Calculated properties

HfZrO4 (Pc), Co migration by the interstitial mechanism, ordered ferroelectric, charge +3
functional: r2SCAN
remark: only the highest hops were relaxed with spin polarisation; At the saddle of hop 2, ⟨S²⟩ is above 1, so a quintet or higher spin is mixed in too; At the saddle of hop 2 the triplet is lower still, by 0.17 eV, so the defect may change its spin there; Yamaguchi's spin projection, with the triplet's ⟨S²⟩ of 2.10, would put the pure singlet at the saddle of hop 2 at roughly 3.5 eV; At the saddle of hop 3, ⟨S²⟩ is above 1, so a quintet or higher spin is mixed in too; At the saddle of hop 3 the triplet is lower still, by 0.09 eV, so the defect may change its spin there; Yamaguchi's spin projection, with the triplet's ⟨S²⟩ of 2.11, would put the pure singlet at the saddle of hop 3 at roughly 3.4 eV; At the saddle of hop 1, ⟨S²⟩ is above 1, so a quintet or higher spin is mixed in too; At the saddle of hop 1 the triplet is lower still, by 0.07 eV, so the defect may change its spin there; If the spin changes on the way, to 2 unpaired electrons, the barrier in r2SCAN in the smaller cell could be as low as 3.18 eV; If the spin changes on the way, to 4 unpaired electrons, the barrier in r2SCAN could be as low as 2.86 eV
migration barrier at least along [1 0 0]: 3.32 eV

cinnabar (HgS) (P3221), Hg vacancy migration, ion charge: 2, path: the easiest
functional: HSE06 on a learned potential's paths
diffusion barrier: 0.60 eV

La2O3 (P-3m1), interstitial As diffusion, hexagonal, charge state +3
functional: HSE06
migration energy barrier E_m parallel to the (0 0 1) plane: 2.20 eV

Al2O3 (R-3c), Ru migration by the interstitial mechanism, corundum, charge +2
functional: r2SCAN
remark: only the highest hops were relaxed with spin polarisation; At the saddle of hop 2, ⟨S²⟩ is above 1, so a quintet or higher spin is mixed in too
migration barrier at least along [0 0 1]: 4.34 eV

ZrO2 (P42/nmc), V_Zr-mediated Al_Zr diffusion, tetragonal, charge state -5
functional: HSE06
remark: The guest and the vacancy have formal charges of one sign, so they may repel, and be kept together only by the definition; With this defect the whole of the smaller supercell can distort from the tetragonal structure, and fall in r2SCAN by 0.8 eV
migration energy along [0 0 1]: 2.08 eV
maximum saddle-point energy of jumps in which the solute moves: 1.92 eV

Si (Fd-3m), interstitial Cl diffusion, diamond-cubic, charge state +1
functional: r2SCAN
remark: only the highest hops were relaxed with spin polarisation
migration barrier at least along [0 1 0]: 1.87 eV

Si2N2O (Cmc21), V_N-mediated S_N diffusion, orthorhombic, charge state +2
functional: r2SCAN
remark: r2SCAN's barrier changed by -0.34 eV from the smaller supercell to the larger, so it may not be converged in the cell's size; Of the many placings with an O atom on a site of N, only 15 close ones were among the starts
migration energy along [0 0 1]: 5.12 eV
maximum saddle-point energy of jumps in which the solute moves: 4.71 eV
upper bound on the migration barrier in the (1 0 0) plane: 5.41 eV
E_m (3D, upper bound): 8.05 eV

Al5Y3O12 (Ia-3d), V_O-mediated N_O diffusion, garnet, charge state -1
functional: r2SCAN
remark: only the highest hops were relaxed with spin polarisation
migration barrier at least along [1 -1 -1]: 3.19 eV